Computed values

| crystal | case | theory | remark | ⁶⁷Zn quadrupolar coupling constant C_Q [MHz] |
|---|---|---|---|---|
| non-crystalline In–Ga–Zn oxide with [In]:[Ga]:[Zn] = 1:3:6 | Zn atom (bonded to 4 O; 3.28 Å from the defect) at an O vacancy (charge 0; the missing O was bonded to 1 Ga and 3 Zn; nearest metals Ga at 1.6 Å, Zn at 1.6 Å, Zn at 1.9 Å, Zn at 2.5 Å and Zn at 3.3 Å) | HSE06 on r2SCAN geometries | such values missed their lab check; a learned potential made the glass | -14.4 |